DFT results

* gas-phase dissociative ionization e⁻ + Hacac → CH3C(OH)CHCO + CH3⁺ + 2 e⁻, parent molecule: acetylacetone (enol): PBE0-D3(BJ)//ωB97X-D3(BJ) thermodynamic threshold (T = 0 K) 13.74 eV
* gas-phase dissociative electron attachment e⁻ + SeCl(OMe) → SeCl + OCH3⁻: CCSD(T)//ωB97X-D3(BJ) (remark: not checked against measurements) thermodynamic threshold (T = 0 K) 0.85 eV